Ag2CdI4 (I-42m), biaxially strained by -2.4% in the (100) plane / HSE06 / computed Eg: 2.9 eV
BaFeO3 (Pm-3m), -2.25% biaxial (001) strain at constant perpendicular cell length / BEEF-vdW / computed Eg: 0.0 eV
Rb2CuAgZn2Se4 (C2/m) / LDA / computed Eg: 1.5 eV
Sc2Rh3In2 (R-3m) / HSE12s / computed Eg: 0.0 eV